{"compound": "bare (100) face of TiN", "system": "reaction [C4H9S]* + MoO2Br2 → Br* + [C4H9S]MoO2Br* at a full inhibitor layer of butanethiol (bound by BuSH → C4H9S* + ½ H2; 5.6 per nm²), less one molecule per cell,, 1.78 nm² surface unit cell, gas-phase pressure of 10 Pa", "method": "transition-state theory on rev-vdW-DF2//r²SCAN+rVV10", "remark": "not checked against measurements; a higher saddle may lie on the way; from a constrained structure, not a true saddle; in the adsorbed product the ligand only bridges to the surface; other bonds change too; the reference layer relaxed to a lower form; the top may be a constrained point on the way into the layer; with estimated vibrations", "log10(k_rev/s⁻¹) at 400 °C": -0.5}
{"compound": "clean W(110)", "system": "reaction MoCl5 → MoCl4* + Cl* at a full inhibitor layer of p-toluidine (bound by toluidine → C7H8N* + ½ H2; 2.0 per nm²), less one molecule per cell,, 1.48 nm² surface unit cell, gas-phase pressure of 10 Pa", "method": "transition-state theory on optB88-vdW//r²SCAN+rVV10", "remark": "not checked against measurements; from a constrained structure, not a true saddle; other bonds change too; with estimated vibrations", "log10(k_rev/s⁻¹) at 400 °C": 10.6}